DFT results

formula & space group & case & theory & transmittance of the wire-grid polariser at a wavelength of 248 nm [%] \\
\hline
Zr6CN3 & R3 & gap: HSE06, wavelength: 248, period: 100, width: 30, height: 300 & Meep, on r2SCAN & 19 \\